With GGA-PBEsol, we obtain for a (101) slab of YB2C2 [I4/mcm] (film thickness 10.6 Å) an electron work function of 3.3 eV.
Calculations on neutral V_Ca in Sr2CaCu2 [P4/mbm] (30 atoms per supercell, pure elements as reference) with SG4 (remark: doubtful: it includes the strain energy of another functional's geometry) yield a ΔE_f of 0.9 eV.
Calculations on a (100) slab of Pt5Au4 [I4/mmm] (film thickness 8.5 Å) with r²SCAN yield an electronic DOS in a window of about ±0.2 eV centered on the Fermi energy of 1.097 states/eV per atom.
With HSE, we obtain for Mg_Bi (5-fold site) in uranium dibismuthide (UBi2) [P4/nmm] (with 12.5% magnesium) (remark: not the ground state) an electronic DOS in a window of about ±0.4 eV centered on the Fermi energy of 0.535 states/eV per atom, a spin polarization near E_F of 42.03 %, a cell spin magnetic moment of 10.72 Bohr magnetons and a largest local magnetic moment (spin contribution) of 2.615 Bohr magnetons.
With EAM (force field), we obtain for the (110) surface of WAg [Cmme] (10.3 Å film) a γ_surf of 1.8 J/m².
With GGA-PBEsol, we obtain for a (110) slab of MgScZr2 [P4mm] (film thickness 4.5 Å) a γ_surf of 1.3 J/m².
With LDA, we obtain for SrCa2Ir [Cmcm] a formation enthalpy of -0.3 eV/atom.
Calculations on Ti5V3O16 [P1] with r²SCAN yield a formation enthalpy of -3.1 eV/atom.
Calculations on neutral V_Y (next to 8 Co, 4 P and 4 Si) in Y2Co4Si3P [P4mm] (40-atom supercell) with GGA-PBEsol (remark: doubtful) yield a cell spin magnetic moment of 0.980 Bohr magnetons and a largest local magnetic moment (spin contribution) of 0.129 Bohr magnetons.
Calculations on a neutral Te-on-S antisite (site 1 of 2) in Hf3S5Te [P31m] (27-atom cell, from the pure elements) with HSE06+D3(BJ) (remark: doubtful: it includes the strain energy of another functional's geometry) yield a ΔE_f of 1.3 eV.
With PET-OMat-S+D3(BJ) (machine-learned potential), we obtain for Si_In (site 3 of 7) in In7NP6 [Cm] (site fraction 1/21) an energy of substitution of 0.1 eV.
With HSE, we obtain for BaSrZrMnO6 [F-43m] (remark: not the ground state) an atomic volume of 13 Å³ per atom.